Task: estimate the hybrid DFT (HSE06) result for a Ti_{Hf}-V_{Hf} pair in monoclinic HfO2 in P2_1/c (remark: the host may rearrange around Ti_Hf–v_Hf(-2); Ti_Hf–v_Hf can rearrange into a lower defect).
Answer: metastable (2-/3-) defect level above the top of the valence band 2.31 eV and metastable (2-/3-) defect level below the bottom of the conduction band 3.37 eV

Task: estimate the DFT (r2SCAN) result for a Sc_{Zr}-Y_{Zr} pair in monoclinic ZrO2 in P2_1/c.
Answer: metastable (-/2-) defect level above the top of the valence band 0.22 eV